Computed values

Cu$_{2}$SnGeO$_{6}$ [R3, no. 146] by PBEsol (remark: without LO-TO splitting) => highest phonon wavenumber at q = 0 (without LO–TO splitting) 655 cm⁻¹